When Cu$_2$CdGeTe$_4$ (I$\bar{4}$, tetragonal) (+0.75% biaxial strain in the (110) plane) is calculated with GGA-PBE, the strain energy per atom is 0.807 meV/atom and the direction-averaged in-plane stress σ$_{ip}$ (positive for tension) is 0.592 GPa.
We ran SevenNet-0 (machine-learned potential) on YScN$_2$ (P4/mmm, tetragonal) (-1% uniaxial strain along [110]) and found that its strain energy per atom is 1.074 meV/atom and its uniaxial stress (tension positive) is -2.620 GPa.
We ran MACE-MPA-0 (machine-learned potential) on Ge3Si3N8 (Pm) (+1.2% biaxial strain in the (100) plane) and found that its strain energy per atom is 3.647 meV/atom and its direction-averaged in-plane stress σ$_{ip}$ (positive for tension) is 4.168 GPa.
We ran PBE+D3 on ordered Cd$_{0.75}$Hg$_{0.25}$Se$_{0.5}$Te$_{0.5}$ (Pmm2, orthorhombic) (-1% biaxial strain in the (001) plane) and found that its strain energy per atom is 0.486 meV/atom and its direction-averaged in-plane stress σ$_{ip}$ (positive for tension) is -0.323 GPa.
We ran GGA-PBEsol on Pb$_3$Zn$_2$SeTe$_4$ (C2/m, monoclinic) (+1.6% uniaxial strain along [100]) and found that its strain energy per atom is 0.269 meV/atom and its uniaxial stress (tension positive) is 0.177 GPa.
When CuPt-ordered In$_{0.5}$Ga$_{0.5}$Sb (-1.5% biaxial strain in the (0001) plane) is calculated with GGA-PBEsol, the strain energy per atom is 4.566 meV/atom and the direction-averaged in-plane stress σ$_{ip}$ (positive for tension) is -1.541 GPa.
When wurtzite SiGe (P63mc) (-2.25% uniaxial strain along [1-100]) is calculated with LDA, the strain energy per atom is 5.477 meV/atom and the uniaxial stress (tension positive) is -3.796 GPa.
When Na2H3CO4F (P21/m) (+2% biaxial strain in the (010) plane, other dimensions held) is calculated with GGA-PBEsol, the strain energy per atom is 2.288 meV/atom and the direction-averaged in-plane stress σ$_{ip}$ (positive for tension) is 2.062 GPa.